formula  space group  case  theory  work function φ [eV]
Zr2IrZn  P21/m  (010) surface, 8.6 Å film  DFT (r2SCAN)  3.9
IrNiSi  P4/nmm  (100) surface, 12.2 Å film  DFT (LDA)  5.4
TaIr3  R-3m  (0001) surface, 4.5 Å film  DFT (r2SCAN)  4.9
AuCd-type NbPt(100) surface  -  4.6 Å slab  GAM  4.5